First-principles data

monoclinic Ba₃LaO₄ (C2/m) by LDA (remark: doubtful: it includes the strain energy of another functional's geometry) => enthalpy of formation -3.01 eV/atom